DFT results

(10-10)-plane 180° domain wall of wz-SiC, zigzag IDB*, +2% biaxial strain in the c-plane by r²SCAN+rVV10 -> d_mean(Si) inside a domain 1.908 Å, mean bond length dav of Si in the domain-wall layer 1.901 Å, average bond distance around Si in the transition state of domain-wall migration 1.891 Å
anatase TiO2 with 4 Ti replaced by Si in a supercell of 8 formula units, SG P2221, 1 SQS cell, unstressed by r²SCAN+rVV10 (remark: not checked against measurements) -> mean silicon–ligand distance 1.793 Å, shortest Si bond length 1.745 Å, effective number of nearest neighbors around Si 5.9, maximum displacement of silicon atoms from their ideal sites 0.15 Å, mean titanium–ligand distance 1.922 Å, shortest Ti bond length 1.883 Å